DFT-r2SCAN predicts that GaIrLa (#62) has an average volume per atom of 20.8 A^3/atom.